At the mBEEF level, a neutral Nb vacancy (next to 8 Nb) in TaNb8 (space group I4/mmm) (27-atom cell, Ta-rich) (remark: doubtful: it includes the strain energy of another functional's geometry) shows a formation energy of 3.05 eV. According to GGA-PBEsol, a neutral Sr vacancy (site 5 of 7) in BaSr15 (space group P4/mmm) (32-atom cell) has a density of states within about 0.4 eV of the Fermi level of 1.417 states/eV per atom. At the GGA-PBEsol level, Cu₁₄ZnIn (space group No. 123) shows a density of states within about 0.4 eV of the Fermi level of 0.300 states/eV per atom. At the PBEsol+U level, magnesium replacing zirconium (MgZr) (8-fold site) in Zr₃GeO₈ (space group No. 121) (substitution level 1/6) shows a net spin moment of the cell of 2 μB and a largest spin moment on one atom of 0.176 μB.